First-principles data

one Ge atom adsorbed on Si(111) with each topmost Si atom capped by a single F / transition-state theory on HSE06//r²SCAN+rVV10 with r²SCAN+rVV10's prefactor (remark: the same calculation in r2SCAN+rVV10 missed its lab check on barriers; the adatom is metastable, as it's lower once it enters or rearranges the surface; an idealized termination) / rate constant k_hop(25 °C) per path, easiest direction: 2.7e+09 s⁻¹ / rate constant k_hop(100 °C) per path, easiest direction: 9.8e+09 s⁻¹ / rate constant k_hop(250 °C) per path, easiest direction: 4.3e+10 s⁻¹
a single Cu adatom on Al(111) with Ag in a quarter of its top layer / transition-state theory on PBEsol with r²SCAN+rVV10's prefactor (remark: not checked against measurements; the added element's arrangement is assumed) / rate constant k_hop(25 °C) per path, easiest direction: 7.2e+08 s⁻¹ / rate constant k_hop(100 °C) per path, easiest direction: 3.8e+09 s⁻¹ / rate constant k_hop(250 °C) per path, easiest direction: 2.5e+10 s⁻¹ / rate constant k_hop(400 °C) per path, easiest direction: 7.1e+10 s⁻¹
a single S adatom on monolayer 1T-PtS2 / transition-state theory on PBEsol (remark: the same calculation in r2SCAN+rVV10 missed its lab check on barriers; the prefactor is assumed, and may be tenfold off) / rate constant k_hop(25 °C) per path, easiest direction: 1.1e-08 s⁻¹ / rate constant k_hop(100 °C) per path, easiest direction: 0.00020 s⁻¹ / rate constant k_hop(250 °C) per path, easiest direction: 16 s⁻¹ / rate constant k_hop(400 °C) per path, easiest direction: 9000 s⁻¹
single cobalt adatom on Cu(111) whose surface layer is a quarter Mo / transition-state theory on RPBE with PBEsol's prefactor (remark: not checked against measurements; functionals disagree on its spin; the added element's arrangement is assumed) / rate constant k_hop(25 °C) per path, easiest direction: 22000 s⁻¹ / rate constant k_hop(100 °C) per path, easiest direction: 940000 s⁻¹ / rate constant k_hop(250 °C) per path, easiest direction: 6.6e+07 s⁻¹ / rate constant k_hop(400 °C) per path, easiest direction: 7e+08 s⁻¹
single Ti adatom on the Zn(0001) surface / transition-state theory on RPBE with r²SCAN+rVV10's prefactor (remark: the same calculation in r2SCAN+rVV10 missed its lab check on barriers; functionals disagree on its spin) / rate constant k_hop(25 °C) per path, easiest direction: 350 s⁻¹ / rate constant k_hop(100 °C) per path, easiest direction: 41000 s⁻¹ / rate constant k_hop(250 °C) per path, easiest direction: 9.6e+06 s⁻¹ / rate constant k_hop(400 °C) per path, easiest direction: 2e+08 s⁻¹
a single Fe adatom on W(110) / transition-state theory on r²SCAN+rVV10 (remark: this method missed its lab check on barriers) / rate constant k_hop(25 °C) per path, easiest direction: 4900 s⁻¹ / rate constant k_hop(100 °C) per path, easiest direction: 250000 s⁻¹ / rate constant k_hop(250 °C) per path, easiest direction: 2.2e+07 s⁻¹ / rate constant k_hop(400 °C) per path, easiest direction: 2.7e+08 s⁻¹
a single Mo adatom on Au(111) under 3% of biaxial tension / transition-state theory on r²SCAN+rVV10 (remark: not checked against measurements; the adatom is metastable, as it's lower once it enters or rearranges the surface; functionals disagree on its spin; only a scale, as the barrier is under 3 kT) / rate constant k_hop(100 °C) per path, easiest direction: 1.9e+11 s⁻¹ / rate constant k_hop(250 °C) per path, easiest direction: 4e+11 s⁻¹ / rate constant k_hop(400 °C) per path, easiest direction: 5.9e+11 s⁻¹
a single Re adatom on bare RuAl(110) / transition-state theory on rev-vdW-DF2 (remark: the same calculation in r2SCAN+rVV10 missed its lab check on barriers) / rate constant k_hop(25 °C) per path, easiest direction: 4.7e-13 s⁻¹ / rate constant k_hop(100 °C) per path, easiest direction: 4.3e-08 s⁻¹ / rate constant k_hop(250 °C) per path, easiest direction: 0.020 s⁻¹ / rate constant k_hop(400 °C) per path, easiest direction: 27 s⁻¹